Simulation summary

Calculations on Sb4 cluster adsorbed on monolayer WS2 (lowest-energy 2D structure, lying flat) with r²SCAN+rVV10 (remark: the flat form isn't level) yield a shortest Sb-Sb distance in the cluster of 2.77 Å, a shortest adsorbate–S(surface) distance of 3.59 Å, an overall charge state of the cluster from Bader charge analysis of 0.13 e, a net Hirshfeld spin moment of the cluster of 0.0 μ_B and an E_adh (vs. isolated cluster at its as-adsorbed geometry, positive if bound) of 0.64 eV.

Calculations on Sb_6 supported on CH3-passivated Si(111), every top-layer Si atom capped by a single CH3 (lowest-energy 2D structure, lying flat) with r²SCAN+rVV10 yield a shortest Sb-Sb distance in the cluster of 2.68 Å, a shortest adsorbate–H(surface) distance of 3.33 Å, an overall charge state of the cluster from Bader charge analysis of 0.01 e, a net Hirshfeld spin moment of the cluster of 1.8 μ_B and an E_adh (vs. isolated cluster at its as-adsorbed geometry, positive if bound) of 0.77 eV.